Calculated properties

1. BaSrTiNbO6 (F-43m): PBEsol DOS near E_F (about ±0.2 eV) 0.203 states/eV per atom, Hill-averaged shear modulus G_H 105.1 GPa, Young's modulus (Voigt–Reuss–Hill average) 264.6 GPa, elastic stiffness c11 344.4 GPa, elastic stiffness c12 102.5 GPa, elastic stiffness c44 95.64 GPa
2. Co2HfSi2 (I4/mmm): r2SCAN DOS near E_F (about ±0.2 eV) 0.423 states/eV per atom, direction-averaged Drude plasma frequency 4.535 eV, free-carrier plasma energy in the ab plane 3.796 eV, c-axis Drude plasma frequency 5.735 eV, (ρλ)_avg over directions 12.66 10⁻¹⁶ Ω m², product of resistivity and electron mean free path in the ab plane 16.74 10⁻¹⁶ Ω m²
3. InSbSe4 (C2/m): rVV10 DOS near E_F (about ±0.2 eV) 0.385 states/eV per atom
4. Ti3Ru2Cu (P4/mmm): rev-vdW-DF2 DOS near E_F (about ±0.2 eV) 0.721 states/eV per atom
5. BSe (P6_3mc): r²SCAN+rVV10 DOS near E_F (about ±0.2 eV) 0.335 states/eV per atom, average v_F 6.789 10⁵ m/s, energy difference ΔE with respect to the R-3m phase 942.0 meV per atom
6. Ta2MoSe4Te2 (P3m1), -1.2% [11-20] uniaxial strain: HISS DOS near E_F (about ±0.2 eV) 0.533 states/eV per atom
7. SnVGe2 (Pmc2_1): PBEsol+SOC (remark: doubtful) DOS near E_F (about ±0.2 eV) 0.737 states/eV per atom
8. MnSe2 (P-3m1), on the lattice of MnS2: PBEsol+SOC DOS near E_F (about ±0.2 eV) 0.596 states/eV per atom, maximum atom-resolved spin moment 2.594 μB, largest absolute orbital contribution to an atom's magnetic moment 0.026 μB; vs experiment: unstrained MnSe2 (cubic, Pa-3): ordered moment 5 μB (for Mn, 4.2 K)
9. Ga2AlPSb2 (P3m1), +2% biaxial strain in the (10-10) plane: r2SCAN DOS near E_F (about ±0.2 eV) 0.027 states/eV per atom, E_strained − E_unstrained 8.150 meV per atom, mean biaxial stress (tension positive) 2.438 GPa
10. TiNb2 (Fd-3m), cell parameters taken from TiW2: vdW-DF3-opt1 DOS near E_F (about ±0.2 eV) 1.886 states/eV per atom
11. Sc3Ru2Si (P4/mmm), cell parameters taken from Sc3Ru2Ga: PBEsol DOS near E_F (about ±0.2 eV) 0.409 states/eV per atom, direction-averaged Drude plasma frequency 4.827 eV, free-carrier plasma energy in the ab plane 5.360 eV, c-axis Drude plasma frequency 3.526 eV, (ρλ)_avg over directions 13.63 10⁻¹⁶ Ω m², product of resistivity and electron mean free path in the ab plane 10.90 10⁻¹⁶ Ω m²
12. Rh3Sn (Pm-3m), cell parameters taken from Ni3Sn: HSE06 DOS near E_F (about ±0.2 eV) 0.426 states/eV per atom, average v_F 6.596 10⁵ m/s
13. Hf2MoPt (Fm-3m): rMS-RPBEl DOS near E_F (about ±0.2 eV) 0.336 states/eV per atom, average v_F 4.262 10⁵ m/s
14. Ti4Fe (I4/m): HSE06 DOS near E_F (about ±0.2 eV) 0.858 states/eV per atom
15. AuCu4Sn (F-43m): LDA DOS near E_F (about ±0.2 eV) 0.353 states/eV per atom
16. NbNiAl2 (Pmmn), cell parameters taken from NbNiCu2: r²SCAN+rVV10 DOS near E_F (about ±0.2 eV) 0.594 states/eV per atom
17. MgScPtCu (F-43m): AM05 DOS near E_F (about ±0.2 eV) 0.585 states/eV per atom, average v_F 5.986 10⁵ m/s
18. ScAgCuMg (F-43m): LDA DOS near E_F (about ±0.2 eV) 0.695 states/eV per atom, average v_F 5.011 10⁵ m/s
19. fluorite-type CoSi2 (Fm-3m), +6.75% shear strain between [110] and [001]: PBEsol DOS near E_F (about ±0.2 eV) 0.354 states/eV per atom, average v_F 7.103 10⁵ m/s, E_strained − E_unstrained 17.28 meV per atom, τ_shear 6.331 GPa
20. Ta3MoN4 (P-6m2): LAK DOS near E_F (about ±0.2 eV) 0.384 states/eV per atom
21. Ti2HfSb (P4/mmm), on the lattice of Ti2NbSb: optB88-vdW DOS near E_F (about ±0.2 eV) 1.156 states/eV per atom, average v_F 2.265 10⁵ m/s
22. Ca2Au3Ga (Cm): PBEsol DOS near E_F (about ±0.2 eV) 0.532 states/eV per atom, Hill-averaged shear modulus G_H 20.56 GPa, Young's modulus (Voigt–Reuss–Hill average) 56.53 GPa, direction-averaged Drude plasma frequency 4.346 eV, (ρλ)_avg over directions 14.98 10⁻¹⁶ Ω m², ν_H 0.375
23. NbPt (Amm2): PBEsol DOS near E_F (about ±0.2 eV) 1.096 states/eV per atom, Hill-averaged shear modulus G_H 77.05 GPa, Young's modulus (Voigt–Reuss–Hill average) 208.0 GPa, ν_H 0.349, polycrystalline longitudinal elastic wave velocity v_l 4.740 km/s, transverse wave speed c_T in a polycrystalline solid 2.280 km/s
24. Ru3Al5 (P-6m2): rSCAN (remark: doubtful) DOS near E_F (about ±0.2 eV) 0.436 states/eV per atom